Calculated properties

| Crystal | Symmetry | Case | Theory | Remark | Result |
|---|---|---|---|---|---|
| amorphous phase of HfSiO$_{4}$ | - | reaction Si-O + CH3OH → Si-OCH3 + H-O of one molecule with one Si-O bond, at one 1.59 Å bond selected for low product energy, attacked Si coordinated by 4 O, leaving O by 1 Si and 1 Hf, Si–O–Hf angle 103° | transition-state theory on r2SCAN+rVV10 | not checked against measurements; a learned potential made the glass; other bonds change too; may be several orders of magnitude too high; the search is unsure in glasses with a metal; leaves out any barrier to the bond's final parting; no tunnelling or back reaction | log10 per-bond rate (s⁻¹, equilibrated with 1 bar of gas, 25 °C) -8.5 |
| gaseous Ti(C5Me5)(OMe) | - | name: methoxo(pentamethylcyclopentadienyl)titanium | binary-encounter-Bethe (BEB) theory on G0W0 levels//ωB97X-D3(BJ) | not checked against measurements | σ$_{ion}$ (total, electron impact, 50 eV) 35.2 Å²; σ$_{ion}$ (total, electron impact, 70 eV) 37.0 Å²; σ$_{ion}$ (total, electron impact, 100 eV) 35.9 Å²; σ$_{ion}$ (total, electron impact, 200 eV) 28.4 Å²; σ$_{ion}$ (total, electron impact, 500 eV) 16.6 Å²; σ$_{ion}$ (total, electron impact, 1000 eV) 10.1 Å² |
| gas-phase protolysis Nb((CH3)3CN)(N(CH3)2)3 + H2O2 → Nb((CH3)3CN)(N(CH3)2)2(OOH) + HN(CH3)2 | - | - | ωB97X-D3(BJ) | - | newly formed Nb–O bond distance in product 1 2.00 Å; Nb–O Mayer bond order in the first product (new bond) 0.98; Hirshfeld partial charge on the Nb atom of the first product 0.78 e; r(H–N) for the bond formed in the second product 1.01 Å; H–N Mayer bond order in the second product (new bond) 0.98 |
| α-Al$_{2}$O$_{3}$ | - | C replacing O neighboring Zn replacing Al, charge +2, spin 1/2, about C1 symmetry, nucleus: O with 4 Al at 1.83 to 1.98 Å, 2.53 Å from the atom with the most spin | r2SCAN on HSE06 geometries | in a test radical the isotropic part was over 25% off the all-electron value | isotropic ¹⁷O HFCC -15.5 MHz; ¹⁷O anisotropic HFCC A$_{aniso}$ (A∥ = A$_{iso}$ + 2A_aniso) -6.87 MHz |
| bare W(110) | - | ordered monolayer of the carboxylic acid C7HF5O2 (R-COOH → RCOO* + ½ H2, R = pentafluorophenyl), 2.83 molecules per nm², 1 per cell | optB88-vdW on rev-vdW-DF2 geometries | not checked against measurements; a carboxylate has bent over, and binds through its carbon too | ΔE$_{rxn}$ per molecule (vs uncoated surface + gas, negative if favourable) -2.72 eV |
| amorphous 1:2:1 indium-gallium-zinc oxide | - | In atom (bonded to 6 O; 2.66 Å from the defect) at interstitial H (charge -1; as a hydroxyl; nearest metals Zn at 2.3 Å, Ga at 2.6 Å, In at 2.7 Å, In at 2.7 Å and In at 2.8 Å) | DFT (r2SCAN) | such values missed their lab check, which had only other elements; a learned potential made the glass; metals trap two of the electrons, and in HSE06 such forms are almost never as stable as charge +1; includes a lasting rearrangement of the glass | ¹¹⁵In nuclear quadrupole coupling constant (C_Q) -267 MHz; η (EFG) 0.67 |
| a shorted capacitor of polar (Pca21) HfO2 (001) between Ti-ended TiN(111) electrodes | - | 8 cation planes thick, rock-salt TiN strained to fit the film, abrupt single-domain model, polarization counted from cubic fluorite, with 1 O added for each outermost cation at its top interface, polarized toward the top interface | spin-polarized r2SCAN+rVV10 on geometries relaxed without spin | the same calculation in HSE06 missed its lab check | n-type Schottky barrier with polarisation pointing away from the interface 1.08 eV; electron barrier Φ$_{e}$ at the interface with positive bound polarization charge 0.81 eV; depth of the valence-band maximum below the electrode Fermi level (P away from the interface) 3.88 eV; Φ$_{p}$ (P pointing toward the interface) 4.15 eV |
| InGaZnO$_{4}$ | P2/m | Al replacing Zn neighboring Li replacing Zn, Ga and Zn ordered in rows, charge +1, spin 1/2, about C1 symmetry, nucleus: Li with 4 O at 1.92 to 2.04 Å, part of the defect, 2.01 Å from the atom with the most spin | hybrid DFT (HSE06) | - | ⁷Li isotropic hyperfine coupling constant -3.15 MHz; ⁷Li dipolar hyperfine coupling T (A∥ = a$_{iso}$ + 2T) 2.63 MHz; ⁷Li quadrupole coupling constant (QCC) -0.14 MHz; N↑ − N↓ in the atom's Voronoi cell -0.004 electrons; l = 1 component of the spin population in the atom's PAW sphere -0.001 electrons |